DFT-r2SCAN gives V_O filled by one H in low-density amorphous InGaZnO4 (mass density 5.53 g/cm³) (defect charge -1, H bridging Zn and In at 1.71 and 2.15 Å respectively, H to nearest O 2.63 Å) (remark: a learned potential made the glass; this method's wavenumbers just missed their lab check) a highest harmonic wavenumber of H of 1168 cm-1 and a Bader charge of H of -0.46 e.